Computed values

Within DFT-r2SCAN, an O atom (bonded to 4 In; 2.75 Å from the defect) at interstitial H (charge +1; as a hydroxyl; nearest metals In at 2.5 Å, In at 2.5 Å, In at 2.7 Å, In at 2.8 Å and In at 2.9 Å) in In2O3 in the amorphous state (remark: not checked against measurements; a learned potential made the glass; without the cell's charged background, about 0.2 eV higher per unit of positive charge; with the core hole its sign may differ) is found to have an initial-state O 1s binding-energy shift (relative to its element's mean in the defect-free film) of 0.14 eV and an initial-state O 1s binding-energy shift (relative to the same atom without the defect) of 0.02 eV. PH3 adsorbed on the clean β-Ga2O3(010) surface (molecularly adsorbed at 0.73 per nm²) was studied in r²SCAN+rVV10 (remark: the surface is metastable, as it has a lower form), where its net Bader charge on the adsorbate equals 0.23 e and its vacuum level shift on adsorption equals -0.75 eV. gaseous C2F5Cl (name: chloropentafluoroethane) was studied in CCSD(T)//ωB97X-D3(BJ) (remark: not checked against measurements; spin-contaminated), where its anion vertical detachment energy (the anion is much stretched) equals 3.10 eV. Within ωB97M-V//ωB97X-D3(BJ), the reactant complex of the gas-phase reaction Mo(cyclo[CH2CHCHCHCHCHCH])(CO)2 + cyclo[NHSiH2NHSiH2] → MoH(cyclo[CH2CHCHCHCHCHCH])(cyclo[NSiH2NHSiH2])(CO)2 (singlet; second reactant: a molecular model of a silazane ring of two Si; surface modeled: silicon nitride) (remark: not checked against measurements; a structure keeps a stray imaginary mode) is found to have an enthalpy at 298 K relative to the separated reactants of -118.1 kJ/mol. An ordered monolayer of the carboxylic acid C19H38O2 (R-COOH → RCOO* + ½ H2, R = octadecyl) on pristine (100) facet of Cu was studied in rev-vdW-DF2 (remark: not checked against measurements; a small difference, which magnifies errors), where its reaction energy per added molecule (on going from 3.94 to 4.51 per nm², negative if favourable) equals -2.4 eV and its reaction energy per added molecule (on going from 4.51 to 5.26 per nm², negative if favourable) equals -2.4 eV. AlHCl* → AlH* + Cl* on Al/Rh-terminated RhAl(110) was studied in rev-vdW-DF2 (remark: this method puts whole depositions too far uphill; a bond is so stretched that an adsorbate may be little more than its pieces), where its reaction energy (each species adsorbed separately) equals 0.67 eV. Within r²SCAN+rVV10, a free-standing (111) film of 5 cation layers cut from non-polar orthorhombic (Pbcn) ZrO2 (indexed on a 5.0 × 5.6 × 5.2 Å cell, in-plane lattice relaxed, with areas as cut, bare) (remark: this method missed its lab check; the Pbcn crystal isn't quite a minimum; the film left that phase as it relaxed, and what it became depends on the search) is found to have a change from the bulk in the spacing between cation layers 1 and 2 (counted from the surface, mean of both faces) of 15.6 % and a change from the bulk in the spacing between cation layers 2 and 3 (counted from the surface, mean of both faces) of 15.9 %. Within DFT-r2SCAN, an In atom (bonded to 5 O at 2.04 to 2.43 Å) in amorphous In-Ga-Zn oxide (In:Ga:Zn = 10:1:1) (defect-free, quenched sample 4) (remark: such values missed their lab check, which had only other elements; a learned potential made the glass) is found to have a quadrupole coupling C_Q of ¹¹⁵In of 237 MHz and a field-gradient asymmetry η of 0.74. Within HSE06-D3(BJ)//r²SCAN+rVV10, the ligand transfer F* + HCl → Cl* + HF, which hands Cl to a top Hf atom (originally bonded to 5 F and 3 O) on m-HfO2(-111) fluorinated to 18.3 F per nm² (surface area of 1.31 nm² per cell) (remark: not checked against measurements; the starting site has a lower form; the surface is metastable, as it has a lower form) is found to have an adsorption energy before reaction (negative if bound) of -0.42 eV. Within ωB97M-V/SMD//B3LYP-D4 with no outer waters, the aqueous conversion of [Ni(C7H3NO4)(H2O)3] (octahedral, triplet, ligand bound by 2 carboxyl O and 1 ring N) to [Ni(C7H3NO4)(H2O)4] (octahedral, triplet, ligand bound by 1 carboxyl O and 1 ring N) (balanced by liquid water; ligand, in any protonation state: dipicolinate) (remark: not checked against measurements) is found to have a standard Gibbs energy change at 25 °C of 18.7 kJ/mol. Within r²SCAN+rVV10, an m-Hf0.5Zr0.5O2 (-101) slab in vacuum (P21/c, 8 cation layers) (layered Hf/Zr ordering, 2 adsorbed H2O per face, 35 Å² surface cell) (remark: this method missed its lab check) is found to have a surface energy (mean of both faces, relative to the crystal and free H2O at 0 K) of 0.23 J/m2 and an energy change from the bare film (per H2O taken up, negative if favorable) of -1.637 eV. Within detailed balance with unit sticking on rev-vdW-DF2, H2 adsorbed on Si-terminated PtSi(011) (axes b < a < c) (remark: this method missed its lab check on binding energies) is found to have a log10 of the desorption rate constant in s⁻¹ (200 °C) of 11.8, a log10 of the desorption rate constant in s⁻¹ (300 °C) of 11.7 and a log10 of the desorption rate constant in s⁻¹ (400 °C) of 11.6. SiCl2N(CH3)2(ads) → SiClN(CH3)2(ads) + Cl(ads) on Si-terminated Mo3Si(110) was studied in rev-vdW-DF2 (remark: this method missed its lab check), where its activation barrier from the adsorbed reactant equals 0.40 eV. Within ωB97M-V//ωB97X-D3(BJ), gaseous MnH(CO)5 (name: pentacarbonylhydridomanganese) (remark: not checked against measurements; far from the other functionals) is found to have an anion vertical detachment energy of 1.69 eV. MoF6 adsorbed on a full inhibitor layer of bis(dimethylamino)dimethylsilane (bound by SiMe2(NMe2)2 → SiC4H12N* + C2H6N*; 1.1 per nm²) on bare TiN(100) surface (A = 1.78 nm², P = 10 Pa) was studied in transition-state theory on r²SCAN+rVV10 (remark: not checked against measurements; its electronic state is in doubt; with estimated vibrations), where its log10 of the equilibrium fractional coverage by the intact molecule, ignoring reactions (400 °C) equals 0.0. An O atom (bonded to 1 In and 3 Zn; 3.05 Å from the defect) at interstitial H (charge +1; as a hydroxyl; nearest metals Zn at 2.5 Å, Zn at 2.6 Å, In at 2.7 Å, In at 3.0 Å and Zn at 3.3 Å) in amorphous 5:1:6 indium-gallium-zinc oxide was studied in HSE06 on r²SCAN geometries (remark: such values missed their lab check; a learned potential made the glass; the sign means little, as η is near 1), where its quadrupole coupling C_Q of ¹⁷O equals -1.22 MHz. An O atom (bonded to 1 Ga and 2 Zn; 3.35 Å from the defect) at interstitial H (charge -1; as a hydroxyl; nearest metals Zn at 2.5 Å, Zn at 2.7 Å, Zn at 2.8 Å, Ga at 2.9 Å and Ga at 3.0 Å) in a-GaZnO (Ga:Zn = 1:2) was studied in LAK on r²SCAN geometries (remark: such values missed their lab check; a learned potential made the glass; it may ionize in a larger cell; metals trap two of the electrons, and in HSE06 such forms are almost never as stable as charge +1), where its quadrupole coupling C_Q of ¹⁷O equals 4.71 MHz. A C atom (bonded to 3 H and Sn; one of 4 alike) of gaseous tetramethyltin (SnMe4) (free molecule) was studied in r²SCAN on r²SCAN+rVV10 geometries, where its Bader charge of C (ground state) equals -0.35 e and its Bader charge of C (with the core hole, counting its charge) equals -1.24 e. An In atom (neighbours O at 2.08, 2.13, 2.13, 2.17 and 2.26 Å; nearest metal Ga at 3.02 Å; 2.52 Å from the defect) at an O vacancy (charge +1; the missing O was bonded to 3 In and 1 Ga; nearest metals In at 2.1 Å, In at 2.2 Å, In at 2.5 Å, Ga at 3.2 Å and Ga at 3.2 Å) in a-InGaO (In:Ga = 1:1) was studied in DFT-r2SCAN (remark: not checked against measurements; a learned potential made the glass; this method's Ga and In couplings were 30 to 70% too small in two measured radicals; the isotropic part lacks core polarization; this form is never the stable one in HSE06), where its isotropic ¹¹⁵In hyperfine coupling equals 310 MHz, its principal ¹¹⁵In hyperfine value (smallest in size) equals 299 MHz, its principal ¹¹⁵In hyperfine value (middle in size) equals 300 MHz and its principal ¹¹⁵In hyperfine value (largest in size) equals 330 MHz. the isolated neutral Fe–Ir diatomic system (most stable electronic state found within the spin-unrestricted approach) was studied in scalar-relativistic r²SCAN, where its expectation value of S² (0.3 Å apart) equals 0.76, its expectation value of S² (0.35 Å apart) equals 0.75, its expectation value of S² (0.4 Å apart) equals 3.75, its expectation value of S² (0.45 Å apart) equals 3.76, its expectation value of S² (0.5 Å apart) equals 3.76 and its expectation value of S² (0.6 Å apart) equals 3.76. the gas-phase dissociation GaMe(dmae) → GaMe + dmae (dmae: 2-dimethylaminoethoxo) was studied in B2GP-PLYP-D3(BJ)//ωB97X-D3(BJ) (remark: not checked against measurements), where its bond dissociation energy at 0 K equals 3.03 eV. Within DFT-r2SCAN, AlN (P6_3mc) (WZ structure, constant hydrostatic P = 4 GPa, tension ∥ [2-1-10], other σij relaxed, σ and ε referenced to the hydrostatic state at P) is found to have a stiffness of the softest long-wavelength acoustic wave (at 15% tensile strain) of 18.0 GPa. Within HSE06 on r²SCAN+rVV10 geometries, (Mg, Hf) co-doped layered hexagonal GaN with 8.33% Mg and 8.33% Hf on the cation sites, layers held flat (unstressed, disorder represented by a single Ga40Mg4Hf4N48 quasirandom cell) (remark: not checked against measurements) is found to have an energy relative to the wurtzite phase of 342.9 meV per formula unit. The reaction acetone → C3H5O* + H* (by C-H scission) on clean (110) surface of tungsten (A = 1.13 nm² per cell) was studied in r²SCAN+rVV10, where its C-H distance at the transition state (a bond that the reaction breaks) equals 1.50 Å, its lower bound on the transition state's imaginary frequency equals 965 cm-1 and its zero-point correction to the transition-state energy (relative to the separated reactants) equals -0.12 eV.